Formula; Space group; System; Functional; Remark; Result
Hg8STe7; Fmm2; neutral Hg vacancy (site 1 of 4), 32-atom cell; r²SCAN; -; "average displacement of first-nearest-neighbor atoms away from the defect site -0.211 Å; largest displacement of a host atom 0.402 Å"
PdIn2(111); Fm-3m, #225; film thickness 14.7 Å; r²SCAN+D3(BJ); -; γ_surf 1.05 J/m^2
Sr2ZnO2I2; -; S at the O position in a sheet, substitution level 1/8; r²SCAN+D4; -; valence band maximum below the vacuum level 5.31 eV
NbWMo2Se8; Imm2; neutral W-on-Se antisite (site 2 of 4), 24-atom cell, from the pure elements; HSE; doubtful: it includes the strain energy of another functional's geometry; ΔEf 5.72 eV
InAlS3; Cmc21, #36; -; rVV10; -; average electron effective mass 0.24 m0
YbBr2(110); Pnnm, #58; film thickness 9.3 Å; GGA-PBEsol; 4f levels left out; conduction band minimum below the vacuum level 3.03 eV
LaNiO2; P4/mmm, #123; Mg at the Ni position, substitution level 1/8; r²SCAN; -; "lattice constant a 3.962 Å; c lattice constant 3.366 Å; mean dopant–neighbour distance over the 4 closest atoms 1.971 Å; volumetric strain based on volume per atom 0.580 %"
Ta3Nb8; C2/m, #12; neutral vacancy on the Nb sublattice (next to 7 Nb and 1 Ta), Ta-rich environment, 33 atoms per supercell; rev-vdW-DF2; doubtful: it includes the strain energy of another functional's geometry; ΔEf 3.01 eV